DFT results

Within r2SCAN with spin–orbit coupling, YHg (space group Pm-3m) (r2SCAN structure) is found to have a ρ₀ × λ, isotropic constant electron mean free path of 13.5 ×10⁻¹⁶ Ω m².